Calculated properties

Formula & Space group & Case & Theory & Remark & Result \\
\hline
KNbO$_3$ & #221 & pressurized to 12 GPa & PBEsol & doubtful & m$_h$* (harmonic average over directions) 1.379 m_0 \\
PbCdTe2 & P3m1 & - & LDA & doubtful & m$_h$* (harmonic average over directions) 0.410 m_0 \\
Ba2Sc2O5 & P4/mmm & at 3 GPa & HSE06 & doubtful & m$_h$* (harmonic average over directions) 1.136 m_0 \\
ordered Hf$_{0.75}$Zr$_{0.25}$S$_2$ & #166 & +1.2% [1$\bar{1}$00] uniaxial strain & GLLB-SC & - & m$_h$* (harmonic average over directions) 0.445 m_0 \\
ordered Hf$_{0.75}$Zr$_{0.25}$O$_2$ & #115 & (001) plane strained biaxially by -3%, remaining dimensions unchanged & GLLB-SC & - & m$_h$* (harmonic average over directions) 1.073 m_0 \\
Tl$_4$MnHfF$_{12}$ & #166 & pressurized to 6 GPa & PBEsol & - & m$_h$* (harmonic average over directions) 1.739 m_0; largest local magnetic moment (spin contribution) 2.627 μB \\
PbZrO$_3$ & #38 & - & r2SCAN & - & m$_h$* (harmonic average over directions) 0.611 m_0 \\
Cd$_4$S$_2$SeTe & #115 & - & PBEsol & - & m$_h$* (harmonic average over directions) 0.173 m_0; Voigt–Reuss–Hill shear modulus 15.85 GPa; Young's modulus (Voigt–Reuss–Hill average) 43.30 GPa; elastic stiffness c11 82.38 GPa; elastic stiffness c12 33.39 GPa \\
BaSrCuAsO & #2 & - & PBEsol & - & m$_h$* (harmonic average over directions) 0.306 m_0; Voigt–Reuss–Hill shear modulus 31.67 GPa; Young's modulus (Voigt–Reuss–Hill average) 80.43 GPa; ω$_{max}$(Γ) of the simulation cell 425.8 cm-1; isotropic Poisson ratio (VRH) 0.270; longitudinal sound velocity v$_l$ (polycrystalline) 4.211 km s⁻¹ \\
Lu$_2$ScAlO$_6$ & #12 & +3% axial strain along [010] at fixed cross-section & N12 & - & m$_h$* (harmonic average over directions) 1.344 m_0 \\
Sr$_3$PbS$_4$ & #123 & in the Sr$_3$CaS$_4$ lattice & r2SCAN & - & m$_h$* (harmonic average over directions) 0.243 m_0; Voigt–Reuss–Hill shear modulus 35.00 GPa; Young's modulus (Voigt–Reuss–Hill average) 88.15 GPa; elastic stiffness c11 106.1 GPa; elastic stiffness c12 54.58 GPa \\
As2 Cu1 K4 Rb1 & R$\bar{3}$m & - & PBEsol & doubtful & m$_h$* (harmonic average over directions) 1.011 m_0 \\
NaCdI3 & R-3 & +2% biaxial strain in the (0001) plane, other dimensions held & GLLB-SC & doubtful & m$_h$* (harmonic average over directions) 1.222 m_0 \\
In2Ga3P4Sb & Cm & +2.4% uniaxial strain along [010] & PBEsol & - & m$_h$* (harmonic average over directions) 0.137 m_0; energy relative to the unstrained structure 3.980 meV atom⁻¹; uniaxial tensile stress (negative in compression) 2.280 GPa \\
wurtzstannite Cu2ZnGeS4 & - & - & PBEsol & - & m$_h$* (harmonic average over directions) 0.350 m_0 \\
Sc3Ga2Al3P8 & Cmm2 & - & PBEsol & doubtful & m$_h$* (harmonic average over directions) 1.191 m_0 \\
Ca$_2$GaO$_3$Br & #129 & pressurized to 9 GPa & r2SCAN & - & m$_h$* (harmonic average over directions) 1.347 m_0 \\
CuAgB2S4 & I-4 & - & r2SCAN & - & m$_h$* (harmonic average over directions) 0.846 m_0 \\
BiSbSe$_3$ & - & nanosheet & r2SCAN+rVV10 & - & m$_h$* (harmonic average over directions) 0.646 m_0 \\
C6H14N2Te10 & P-1 & - & PBEsol & doubtful & m$_h$* (harmonic average over directions) 1.213 m_0 \\
Nb$_2$Re$_2$S$_7$Te & #6 & +0.5% [010] uniaxial strain & r2SCAN+rVV10 & - & m$_h$* (harmonic average over directions) 1.092 m_0 \\
Na$_2$InGaSe$_4$ & #82 & - & PBEsol & - & m$_h$* (harmonic average over directions) 0.465 m_0; Voigt–Reuss–Hill shear modulus 7.57 GPa; Young's modulus (Voigt–Reuss–Hill average) 20.72 GPa; elastic stiffness c11 55.40 GPa; elastic stiffness c12 24.71 GPa \\
MgAgGaSe$_3$ & #8 & - & mBEEF & - & m$_h$* (harmonic average over directions) 0.905 m_0 \\
Pb$_2$ZrTiO$_6$ & #123 & - & WC & - & m$_h$* (harmonic average over directions) 0.427 m_0 \\
TiSn$_2$SSe$_5$ & #156 & - & LDA & doubtful: the gap is so narrow that the bands may be inverted & m$_h$* (harmonic average over directions) 0.823 m_0 \\
Cd3Be2S5 & Imm2 & - & TASK & - & m$_h$* (harmonic average over directions) 0.570 m_0 \\
tausonite (SrTiO$_3$) & - & - & PBEsol & doubtful & m$_h$* (harmonic average over directions) 1.114 m_0 \\
Mg$_3$Zn$_3$S$_4$Se$_2$ & #156 & +2% [1$\bar{1}$00] uniaxial strain & r2SCAN & - & m$_h$* (harmonic average over directions) 0.496 m_0; energy relative to the unstrained structure 1.924 meV atom⁻¹; uniaxial tensile stress (negative in compression) 1.424 GPa \\
HfPtS4 & P1 & - & r2SCAN+rVV10 & doubtful & m$_h$* (harmonic average over directions) 1.106 m_0 \\
demicheleite-(Cl) (BiSCl) & - & - & r2SCAN+D4 & - & m$_h$* (harmonic average over directions) 0.821 m_0 \\
CaK2Se2 & P-3m1 & +1.6% biaxial strain in the (10-10) plane & PBEsol & doubtful & m$_h$* (harmonic average over directions) 2.317 m_0 \\
C$_7$H$_6$As$_2$ & #4 & - & LDA & doubtful & m$_h$* (harmonic average over directions) 2.794 m_0 \\